formula  symmetry  method  remark  density of states within about 0.2 eV of the Fermi level [states/eV per atom]
MoPRh  No. 189  WC  -  0.456
Cr5Mo3  No. 123  r2SCAN  doubtful  0.590